First-principles data

| Formula | Space group | System | Functional | Remark | Surface formation energy [J/m²] |
|---|---|---|---|---|---|
| Rb2TlBr3 | Immm, #71 | (001) surface, film thickness 21.5 Å | GGA-PBEsol | - | 0.20 |
| Sc3Rh2Al | P4/mmm | (110) surface, 9.1 Å film | HSE | doubtful: it includes the strain energy of another functional's geometry | 1.60 |